DFT results

crystal  symmetry  theory  remark  result
RbAgCrTe₃  P2₁/m  r2SCAN+rVV10  -  number of 4p electrons per rubidium atom in filled states 6.0; band center ε_4p − EF of occupied Rb states -11.47 eV; number of 4d electrons per silver atom in filled states 9.9; band center ε_4d − EF of occupied Ag states -4.31 eV; number of 3d electrons per chromium atom in filled states 4.9; band center ε_3d − EF of occupied Cr states -1.89 eV
NiP₂O₇  P-1  r2SCAN+U shifted to the HSE06 gap  -  n(0) 2.27; high-frequency relative permittivity 5.15; refractive index at a wavelength of 589 nm 1.61; birefringence in the long-wavelength limit 0.988; optical anisotropy Δn (589 nm) 0.391; photon energy hν at the 1 per micron onset of direct absorption 1.14 eV
MnAuTe₄  P2/m  r2SCAN+rVV10  -  average Bader volume of Mn 13.3 Å³; average Bader volume of Au 23.8 Å³; average Bader volume of Te 32.2 Å³
FeNi₃Pd₁₂  P4/mmm  r²SCAN  -  number of 3d electrons per iron atom in filled states 6.3; band center ε_3d − EF of occupied Fe states -4.02 eV; number of 3d electrons per nickel atom in filled states 8.7; band center ε_3d − EF of occupied Ni states -1.88 eV; number of 4d electrons per palladium atom in filled states 9.3; band center ε_4d − EF of occupied Pd states -2.92 eV
YZnIn  P-6m2  r²SCAN  -  indium electric field gradient (Vzz) 11.8 ×10²¹ V/m²; EFG asymmetry parameter η at the In site 0.00; In NQCC (absolute value) 221 MHz; position of the highest-frequency peak in the indium NQR spectrum 36.9 MHz
In3Ga2  P4/mbm  r²SCAN  -  imaginary part of the interband dielectric function at 0.5 eV 216; imaginary part of the interband dielectric function at 0.75 eV 161; imaginary part of the interband dielectric function at 1 eV 91; imaginary part of the interband dielectric function at 1.25 eV 50; imaginary part of the interband dielectric function at 1.5 eV 34; imaginary part of the interband dielectric function at 2 eV 18
MoRh₂Al₈  Immm  r²SCAN  -  molybdenum electric field gradient (Vzz) -2.25 ×10²¹ V/m²; EFG asymmetry parameter η at the Mo site 0.68; Mo NQCC (absolute value) 1.20 MHz; position of the highest-frequency peak in the molybdenum NQR spectrum 0.333 MHz; rhodium electric field gradient (Vzz) -6.34 ×10²¹ V/m²; EFG asymmetry parameter η at the Rh site 0.93
BaPtBiAs  Cmcm  r2SCAN+rVV10  -  Drude plasma frequency 3.92 eV; RMS Fermi velocity 6.58 ×10⁵ m/s; interconnect figure of merit ρλ 22.1 ×10⁻¹⁶ Ω m²; smallest intraband plasma frequency 2.71 eV; maximum plasma frequency 4.94 eV; ρλ along the most favorable axis 15.2 ×10⁻¹⁶ Ω m²
Rb₃AuF₇  P4/mbm  r²SCAN  -  number of 4p electrons per rubidium atom in filled states 6.0; rubidium 4p band centre (filled states only, valence band top at zero) -8.45 eV; number of 5d electrons per gold atom in filled states 8.3; gold 5d band centre (filled states only, valence band top at zero) -5.20 eV; number of 2p electrons per fluorine atom in filled states 5.6; fluorine 2p band centre (filled states only, valence band top at zero) -3.18 eV
NaBa₄U₃O₁₂  Im-3m  HSE  -  calculated band-gap energy 3.82 eV
ekanite (Ca₂ThSi₈O₂₀)  -  r²SCAN  -  band gap pressure coefficient 24.5 meV/GPa; calculated dE_g/d ln V -3.11 eV; calculated logarithmic volume derivative of the minimum direct bandgap -3.23 eV; bulk modulus (K) 127 GPa
YAgS2  R-3m  r2SCAN with spin–orbit coupling  -  VB spin splitting 0.00 meV; spin-splitting parameter α of the valence band 0.00 eV Å; magnitude of the conduction-band spin splitting 0.00 meV; spin-splitting strength α in the conduction band 0.00 eV Å
V2Pd3Pt  Pmm2  r²SCAN  -  formation energy from the elements -0.40 eV atom⁻¹
La₆PdAl₂  P-62m  r²SCAN  -  number of 5d electrons per lanthanum atom in filled states 2.3; band center ε_5d − EF of occupied La states -1.22 eV; number of 4f electrons per lanthanum atom in filled states 0.1; band center ε_4f − EF of occupied La states -0.99 eV; number of 4d electrons per palladium atom in filled states 9.1; band center ε_4d − EF of occupied Pd states -3.57 eV
Cs₂NaVS₄  P2₁/m  r2SCAN+rVV10  -  mean Bader effective charge QB of Cs 0.82 e; mean Bader effective charge QB of Na 0.86 e; mean Bader effective charge QB of V 1.63 e; mean Bader effective charge QB of S -1.03 e
Fr₂PdH₆  Fm-3m  r²SCAN  -  francium electric field gradient (Vzz) 0.00 ×10²¹ V/m²; palladium electric field gradient (Vzz) 0.00 ×10²¹ V/m²; hydrogen electric field gradient (Vzz) 1.09 ×10²¹ V/m²; EFG asymmetry parameter η at the H site 0.00; H NQCC (absolute value) 0.076 MHz; position of the highest-frequency peak in the hydrogen NQR spectrum 0.057 MHz
VCrGeC  P-3m1  r²SCAN  -  number of 3d electrons per vanadium atom in filled states 3.9; band center ε_3d − EF of occupied V states -2.69 eV; number of 3d electrons per chromium atom in filled states 5.0; band center ε_3d − EF of occupied Cr states -2.74 eV; number of 4s electrons per germanium atom in filled states 1.5; band center ε_4s − EF of occupied Ge states -8.98 eV
Li₆TcO₆  P-1  r²SCAN  -  magnetization 0.094 T; Fermi-level spin polarization 100 %
uranyl metavanadate  Pnma  r²SCAN  -  uranium electric field gradient (Vzz) 91.9 ×10²¹ V/m²; EFG asymmetry parameter η at the U site 0.25; vanadium electric field gradient (Vzz) -2.73 ×10²¹ V/m²; EFG asymmetry parameter η at the V site 0.46; V NQCC (absolute value) 3.43 MHz; position of the highest-frequency peak in the vanadium NQR spectrum 0.719 MHz
Mg2Ag4Zn5  Fmmm  r²SCAN  -  Zn–Zn nearest-neighbor distance 2.50 Å; shortest Ag–Zn bond length 2.62 Å; shortest Mg–Ag bond length 2.91 Å
DyOsB₄  Pbam  r²SCAN  -  average interband ε₂ between 800 and 2500 nm 20
SrIr3Si7  R-3c  r²SCAN  metallic, and in good metals electrons carry most of the heat  Pugh's ratio B/G 1.66; vl 6.07 km/s; transverse wave speed cT 3.51 km/s; average acoustic velocity 3.89 km/s; TD 464 K; minimum phonon thermal conductivity 1.2 W/(m·K)
Sc₄NS₂  Cmmm  r²SCAN  -  product of resistivity and electron mean free path along the least favourable axis 52.8 ×10⁻¹⁶ Ω m²
GdHS  P6₃/mmc  HSE  -  calculated minimum vertical gap between the valence and conduction bands 2.86 eV
Ti₃FeIr₂GaAl₂  Amm2  r²SCAN  -  mean Bader effective charge QB of Ti 1.43 e; mean Bader effective charge QB of Fe -1.91 e; mean Bader effective charge QB of Ir -2.56 e; mean Bader effective charge QB of Ga -0.19 e; mean Bader effective charge QB of Al 1.47 e
AuZn₂  I4/mmm  r²SCAN  -  density of states at the Fermi energy 0.24 per eV per atom
Y₂IrCuC  P4/mmm  r²SCAN  -  density of states at the Fermi energy 0.29 per eV per atom
La₂ZrAu₃Al₄  P-4m2  r²SCAN  -  average Bader volume of La 23.0 Å³; average Bader volume of Zr 18.3 Å³; average Bader volume of Au 33.7 Å³; average Bader volume of Al 12.8 Å³
Ag₃InS₃  P2₁/c  r²SCAN  -  V/N 21.9 Å³/atom
Sr2MgAg  Amm2  r²SCAN  -  bulk modulus 23 GPa
Pt₉Sn₂Sb  P4/mmm  r²SCAN  -  G-modulus 52.4 GPa; elastic modulus 146 GPa; Poisson's ratio σ 0.39; ρ 17.8 g/cm³; bulk modulus (K) 218 GPa; universal anisotropic index 0.05
Sc2MgAu2Zn2Al  P-4m2  r²SCAN  -  shortest Au–Al bond length 2.79 Å; shortest Sc–Au bond length 2.79 Å; shortest Sc–Zn bond length 2.81 Å; shortest Mg–Zn bond length 2.84 Å